Calculated properties

Within r²SCAN, Ru3Pt in contact with a-ZrO2 (remark: a learned potential made the glass) is found to have a workfunction of the detached gate metal of 4.696 eV and an unrelaxed work of separation of 1.890 J/m^2. a PdS2(001) (Pbca)/WO3(001) (P4/nmm) junction was studied in r2SCAN+rVV10, where its interfacial work of separation equals 0.31 J/m^2, its smallest cross-interface atomic separation equals 2.72 Å and its interface dipole equals -1.34 eV. Within r2SCAN with HSE06 band edges, 3C-SiC(001) with a LaCo5 overlayer (remark: this method failed its lab check) is found to have an electron Schottky barrier of 0.28 eV and a hole Schottky barrier of 1.95 eV. Within r²SCAN, crystalline Nb3Al in contact with a-Al2O3 (remark: a learned potential made the glass; this method failed its lab check) is found to have an effective metal work function of 3.872 eV. Pnma Co2Si(100) on Pnma Ca2GeO4(100) was studied in r2SCAN+rVV10 (remark: this method failed a lab check: work of separation), where its interfacial work of separation equals 1.55 J/m^2. the a-B0.7Sc0.3O1.5/4H-SiC heterojunction was studied in r2SCAN with hybrid band edges (remark: a learned potential made the glass), where its valence-band offset ΔEv (barrier for holes from 4H-SiC into B0.7Sc0.3O1.5) equals 3.293 eV. Within r2SCAN+rVV10, a RhTe(10-10) (P63/mmc)/Bi2MgO6(110) (P42/mnm) junction (remark: this method failed a lab check: work of separation) is found to have an interfacial work of separation of 1.35 J/m^2. a SnF3(111) (Fm-3m)/SrCN2(01-12) (R-3m) junction was studied in r2SCAN+rVV10, where its interfacial work of separation equals 0.71 J/m^2, its smallest cross-interface atomic separation equals 2.13 Å and its interface dipole equals 0.35 eV. Pt5Ga3 on Ge(001) was studied in r2SCAN with HSE06 band edges (remark: this method failed its lab check), where its electron Schottky barrier equals 0.58 eV and its hole Schottky barrier equals 0.07 eV. a CuScO2(10-10) (P63/mmc)/BN(0001) (P63/mmc) junction was studied in r2SCAN+rVV10, where its interfacial work of separation equals 0.32 J/m^2, its smallest cross-interface atomic separation equals 2.98 Å and its interface dipole equals 0.24 eV. Within r2SCAN with HSE06 band edges, 4H-SiC(0001) with a ZrRu overlayer (remark: this method failed its lab check) is found to have an electron Schottky barrier of 1.85 eV and a hole Schottky barrier of 1.29 eV. Within HSE06 with r2SCAN's spin-orbit shift, WSi2N4 on MoSeS is found to have a calculated energy gap of MoSeS of 1.938 eV and a calculated energy gap of WSi2N4 of 2.730 eV. Within dielectric-dependent PBE0, the a-AlTaO4/GaAs heterojunction (remark: a learned potential made the glass; this method failed its lab check) is found to have a calculated energy gap of the insulator of 6.361 eV. Within HSE06, bismuth substituted for germanium or silicon at the interface between SiO2 and the Si0.75Ge0.25(001) substrate (1.66×10¹⁴ per cm²) (remark: the reference site may not be converged; an idealized interface; this method failed its lab check) is found to have a segregation energy from bulk Si0.75Ge0.25 of -0.01 eV. P21212 Pd7Se4(010) on Ia-3 Lu2O3(110) was studied in r2SCAN+rVV10 with HSE06 band edges (remark: this method failed a lab check: a barrier's change between two metals on one substrate), where its electron Schottky barrier equals 2.95 eV and its hole Schottky barrier equals 2.77 eV. a MgCl2(0001) (P-3m1)/InN(0001)A (P63mc) junction was studied in r2SCAN+rVV10, where its interfacial work of separation equals 0.07 J/m^2 and its smallest cross-interface atomic separation equals 2.08 Å.